DFT results

crystal  space group  system  method  remark  result
WSSe  -  nanosheet, bilayer, parallel stacking, Se over S  PBE+D3(BJ)  doubtful  ionization potential 5.77 eV
Fe₂PtNi  P4/mmm  -  PBEsol  -  density 12.49 g/cm³; mean distance to the nearest neighbour 2.571 Å; lattice constant a 3.635 Å; lattice constant c 3.676 Å; mean distance from Pt to its 12 nearest neighbours 2.580 Å
GeScSbSe₄  -  nanosheet, 180°-twisted bilayer, Se-on-Sb stacking  PBE+D3(BJ)  -  lattice constant a 3.864 Å; mean distance to the nearest neighbour 2.673 Å; height between the outermost atoms 22.74 Å; spacing of the two layers' centres 12.84 Å
HfTiSiGe  Pm  -  r2SCAN  -  energy of formation -0.74 eV per atom